Compound & Functional & Remark & Em of interstitial B along [001] [eV] & Em of interstitial B along [1-50] [eV] \\
\hline
B diffusion along the Σ13 (510)[001] symmetric tilt grain boundary in bcc W & RPBE & the same calculation in r2SCAN missed its lab check & 2.90 & 4.11 \\